{"formula": "amorphous InGaZnO4 with a low mass density of 5.53 g cm⁻³", "case": "O atom (bonded to 3 In; to 4 In without the defect; 2.38 Å from the defect) at an O vacancy (charge 0; the missing O was bonded to 3 In and 1 Ga; nearest metals In at 1.7 Å, Ga at 1.8 Å, In at 2.4 Å, In at 2.6 Å and Zn at 3.3 Å)", "xc": "DFT-r2SCAN", "remark": "such values missed their lab check; a learned potential made the glass", "NQCC C_Q for ¹⁷O [MHz]": 4.60, "EFG tensor asymmetry": 0.88}